## YHCl2 (space group P63/mmc)
r²SCAN+D3(BJ) results
harmonic mean of the directional hole effective masses: 2.035 m₀
polycrystalline shear modulus in the Voigt-Reuss-Hill approximation: 19.47 GPa
Young's modulus (Voigt–Reuss–Hill average): 48.18 GPa
elastic stiffness c11: 116.8 GPa
elastic stiffness c12: 28.17 GPa

## AgLu2Pd (space group P4/mmm, tetragonal), uniaxial strain ∥ [110]: +1%
r2SCAN results
energy difference ΔE with respect to the unstrained lattice: 0.665 meV/atom
uniaxial stress (+ tensile, − compressive): 1.040 GPa

## MnFe2Ru (space group I4/mmm)
r2SCAN results
remark: without LO-TO splitting
highest Γ-point phonon frequency: 228 cm^-1

## Cd2MgSn2Te5 (space group I-4m2, tetragonal)
HISS results
theoretical Eg (direct): 1.238 eV
harmonic mean of the directional hole effective masses: 0.538 m₀

## Mo2W7 (space group P-3m1, trigonal), constrained to the Ti2W7 lattice
r2SCAN results
theoretical band-gap energy: 0.00 eV

## Ga6In2SSe7 (space group P3m1, trigonal), (0001)-plane biaxial strain: -0.5%
r²SCAN+D3(BJ) results
remark: without LO-TO splitting
highest Γ-point phonon frequency: 322 cm^-1

## In3NaP2Te2 (space group P-4m2, tetragonal)
DD-r²SCANH results
theoretical band-gap energy: 1.43 eV

## AlN2Sc (space group R3m, rhombohedral)
PBEsol results
lowest optical-branch frequency at the BZ center (negative for an imaginary mode): 161.6 cm^-1
lattice thermal conductivity at 300 K, averaged over x, y and z: 75.48 W/(m·K)
κph(300 K) perpendicular to the c axis: 88.94 W/(m·K)
lattice contribution to the c-axis thermal conductivity at 300 K: 48.56 W/(m·K)
orientation-averaged phonon thermal conductivity at 300 K for isotopically pure material: 75.53 W/(m·K)

## HMgPRa (space group P3m1, trigonal), +1% biaxial strain parallel to (0001), zero out-of-plane strain
PET-MAD-S 1.6+D3(BJ) (machine-learned potential) results
energy difference ΔE with respect to the unstrained lattice: 1.696 meV/atom
mean in-plane stress (negative in compression): 1.148 GPa

## Hg2Mg3SSe4 (space group R3m, rhombohedral)
r²SCAN+SOC results
volume: 26.7 Å³/atom

## Ni3Si2Zr (space group P6/mmm, hexagonal)
r2SCAN results
remark: doubtful; without LO-TO splitting
highest Γ-point phonon frequency: 455 cm^-1

## Hf3N4Ti (space group Pmm2, orthorhombic)
HSE06 results
theoretical band-gap energy: 0.00 eV

## Co4Ge3SiV4 (space group P-43m, cubic)
SevenNet-0 (machine-learned potential) results
remark: without LO-TO splitting
highest Γ-point phonon frequency: 302 cm^-1

## Al3BGaP5 (space group R3m, rhombohedral), (0001)-plane biaxial strain: -1%
PBEsol results
theoretical band-gap energy: 0.93 eV

## ScTiY (space group I4mm, tetragonal), constrained to the YScZr lattice
PBEsol results
density of electronic states g(E) within roughly 0.2 eV on either side of the Fermi level: 1.842 states/eV per atom
average electron speed at the Fermi level: 1.917 10⁵ m/s
orientationally averaged unscreened plasma frequency: 3.023 eV
in-plane Drude plasma frequency: 3.346 eV
Drude plasma frequency for light polarized along c: 2.243 eV
⟨ρλ⟩ (orientational average): 12.55 10⁻¹⁶ Ω m²

## Cd3Mg3S5Te (space group P3m1, trigonal)
PBEsol results
volume: 25.0 Å³/atom

## cubic HfO3Sn
r2SCAN results
remark: doubtful: two programs disagree under PBEsol
energy relative to the R3m phase: 167.6 meV/atom

## Cd3PbSSe2Te (space group Cm, monoclinic)
PBEsol+D3(BJ) results
volume: 27.7 Å³/atom

## At4Cl3FMg4 (space group I-42m, tetragonal)
HSE06+D3 results
lattice parameter a: 5.947 angstrom
c: 18.84 angstrom
crystallographic density Dx: 5.295 g/cm^3
mean nearest-neighbour (NN) spacing: 2.605 angstrom

## Sc2CaSnO6 (space group R3)
HSE06 results
theoretical band-gap energy: 5.34 eV

## CsCl-type FeSi, (001)-plane biaxial strain: +1%
PBEsol results
density of electronic states g(E) within roughly 0.2 eV on either side of the Fermi level: 0.365 states/eV per atom
energy difference ΔE with respect to the unstrained lattice: 3.399 meV/atom
mean in-plane stress (negative in compression): 5.245 GPa

## CuNa2O2Rb (space group I4/mmm, tetragonal)
HSE06 results
theoretical Eg (direct): 3.898 eV

## Al6As5P (space group C222, orthorhombic)
PBEsol results
conduction-band effective mass: 0.30 m₀

## Ag4Br5Fr (space group Immm, orthorhombic)
r2SCAN results
E_form: -0.75 eV atom⁻¹